{"formula": "Sr19YAg8Zn4", "sg": "Cm", "xc": "r²SCAN+SOC", "density of states within about 0.4 eV of the Fermi level [states/eV per atom]": 0.791}
{"formula": "cubic Sc2AgGa", "sg": "No. 225", "case": "Pb_Ga center, substitution level 1/8", "xc": "HISS", "density of states within about 0.4 eV of the Fermi level [states/eV per atom]": 0.452}
{"formula": "tetragonal LaIr2B2N", "sg": "No. 139", "case": "Rh_Ir center, substitution level 1/10", "xc": "r2SCAN", "density of states within about 0.4 eV of the Fermi level [states/eV per atom]": 0.171}
{"formula": "hexagonal BaIr2Ga9", "sg": "No. 191", "case": "V_Ir^{×} center, 24-atom simulation cell", "xc": "HSE06", "density of states within about 0.4 eV of the Fermi level [states/eV per atom]": 0.249}
{"formula": "orthorhombic Co2HfCSi", "sg": "No. 63", "case": "O_i^{×} center, 30-atom simulation cell", "xc": "r²SCAN+rVV10", "density of states within about 0.4 eV of the Fermi level [states/eV per atom]": 0.653}
{"formula": "Sn4GeSi3", "sg": "R3m", "case": "neutral Si vacancy (next to 3 Si and 1 Sn), 32-atom cell", "xc": "LDA", "remark": "doubtful: the average over energy may be far from the value at the Fermi level itself, and can even change the other way", "density of states within about 0.4 eV of the Fermi level [states/eV per atom]": 0.242}
{"formula": "rhombohedral SnGe5Si8", "sg": "No. 160", "case": "Sn_Ge^{×} center (site 1 of 5), 42-atom simulation cell", "xc": "PBEsol", "density of states within about 0.4 eV of the Fermi level [states/eV per atom]": 0.107}
{"formula": "tetragonal La7Bi3N2", "sg": "No. 139", "case": "Fe_Bi center (9-fold site), substitution level 1/6", "xc": "PBEsol", "density of states within about 0.4 eV of the Fermi level [states/eV per atom]": 0.730}
{"formula": "alpha-titanium", "case": "Al_Ti center, substitution level 1/36", "xc": "r2SCAN", "density of states within about 0.4 eV of the Fermi level [states/eV per atom]": 1.104}
{"formula": "tetragonal TaV2Fe3", "sg": "No. 123", "case": "Vac_Ta^{×} center, 24-atom simulation cell", "xc": "r2SCAN", "remark": "doubtful", "density of states within about 0.4 eV of the Fermi level [states/eV per atom]": 0.881, "spin polarisation near the Fermi level [%]": 12.82, "net spin moment of the cell [μB]": 10.77, "largest spin moment on one atom [μB]": 2.092}
{"formula": "monoclinic ZrPS", "sg": "No. 12", "case": "Se_S center, substitution level 1/10", "xc": "r2SCAN", "density of states within about 0.4 eV of the Fermi level [states/eV per atom]": 0.167}
{"formula": "orthorhombic WReSSe3", "sg": "No. 31", "xc": "HSE06+D3(BJ)", "density of states within about 0.4 eV of the Fermi level [states/eV per atom]": 0.371}
{"formula": "tetragonal YRhAu2", "sg": "No. 123", "case": "Hf_Y center, substitution level 1/8", "xc": "PBEsol", "density of states within about 0.4 eV of the Fermi level [states/eV per atom]": 0.235}
{"formula": "VWPt6", "sg": "P-6m2", "case": "Zn substituting for Pt (site 2 of 2), 1 in 18", "xc": "r2SCAN", "density of states within about 0.4 eV of the Fermi level [states/eV per atom]": 0.716, "spin polarisation near the Fermi level [%]": 26.33, "net spin moment of the cell [μB]": 4.538, "largest spin moment on one atom [μB]": 1.746}
{"formula": "Sn2Si7C", "sg": "R3m", "case": "N substituting for C, 1 in 4", "xc": "HSE06", "density of states within about 0.4 eV of the Fermi level [states/eV per atom]": 0.096}
{"formula": "cubic Cu6MoO8", "sg": "No. 200", "xc": "r2SCAN", "density of states within about 0.4 eV of the Fermi level [states/eV per atom]": 0.396, "spin polarisation near the Fermi level [%]": 7.88, "largest spin moment on one atom [μB]": 1.405}
{"formula": "GeSi7C7Sn", "sg": "Cm", "xc": "HSE06", "density of states within about 0.4 eV of the Fermi level [states/eV per atom]": 0.067}
{"formula": "Cu2Sn2AsP2Sb", "sg": "C2", "xc": "vdW-DF2", "density of states within about 0.4 eV of the Fermi level [states/eV per atom]": 0.421}
{"formula": "orthorhombic Yb5Ag3", "sg": "No. 69", "case": "Hf_Yb center (9-fold site), substitution level 1/20", "xc": "PBEsol", "remark": "doubtful", "density of states within about 0.4 eV of the Fermi level [states/eV per atom]": 6.221}
{"formula": "orthorhombic Ca8PdAu5Zn2", "sg": "No. 42", "xc": "HSE06", "density of states within about 0.4 eV of the Fermi level [states/eV per atom]": 0.456}
{"formula": "hexagonal BaAuO2", "sg": "No. 194", "xc": "r²SCAN+D3(BJ)", "density of states within about 0.4 eV of the Fermi level [states/eV per atom]": 1.106}
{"formula": "triclinic NbMo3Se6Te2", "sg": "No. 1", "case": "As_Te center (next to 1 Mo and 2 Nb), substitution level 1/4", "xc": "HSE06+D3(BJ)", "remark": "doubtful: the average over energy may be far from the value at the Fermi level itself, and can even change the other way", "density of states within about 0.4 eV of the Fermi level [states/eV per atom]": 0.186}
{"formula": "HfZr4CN4", "sg": "I4mm", "xc": "r²SCAN+SOC", "remark": "doubtful", "density of states within about 0.4 eV of the Fermi level [states/eV per atom]": 0.273}
{"formula": "tetragonal ZrNi2Si2", "sg": "No. 139", "xc": "AM05", "density of states within about 0.4 eV of the Fermi level [states/eV per atom]": 0.607}
{"formula": "orthorhombic Au2CuSn3", "sg": "No. 63", "case": "Pt_Au center, 12.5% Pt-doped", "xc": "MS-B86bl", "density of states within about 0.4 eV of the Fermi level [states/eV per atom]": 0.363}
{"formula": "ScPt3Ga3", "sg": "R-3", "case": "neutral Pt interstitial, 28-atom cell", "xc": "PBEsol", "density of states within about 0.4 eV of the Fermi level [states/eV per atom]": 0.358}
{"formula": "tetragonal EuFe2Si2", "sg": "No. 139", "case": "Mn_Fe center, substitution level 1/10", "xc": "PBEsol", "density of states within about 0.4 eV of the Fermi level [states/eV per atom]": 1.968, "spin polarisation near the Fermi level [%]": 49.35, "net spin moment of the cell [μB]": 36.88, "largest spin moment on one atom [μB]": 6.571}
{"formula": "Zr2O", "sg": "P-3m1", "case": "C substituting for O, 1 in 9", "xc": "r2SCAN", "density of states within about 0.4 eV of the Fermi level [states/eV per atom]": 0.414}
{"formula": "tetragonal VCo5Zn2", "sg": "No. 139", "case": "Vac_Zn^{×} center, 32-atom simulation cell", "xc": "PBEsol", "density of states within about 0.4 eV of the Fermi level [states/eV per atom]": 1.232, "spin polarisation near the Fermi level [%]": -3.28, "largest spin moment on one atom [μB]": 0.255}
{"formula": "kotulskite (PdTe)", "sg": "P63/mmc", "case": "W substituting for Pd, 1 in 16", "xc": "optB88-vdW", "density of states within about 0.4 eV of the Fermi level [states/eV per atom]": 0.604}
{"formula": "cubic IrRhIn2", "sg": "No. 225", "case": "Au_Ir center, substitution level 1/8", "xc": "HSE06", "density of states within about 0.4 eV of the Fermi level [states/eV per atom]": 0.439}
{"formula": "tetragonal HfTi2C3", "sg": "No. 139", "case": "V_Hf^{×} center, 30-atom simulation cell", "xc": "HSE06", "density of states within about 0.4 eV of the Fermi level [states/eV per atom]": 0.177}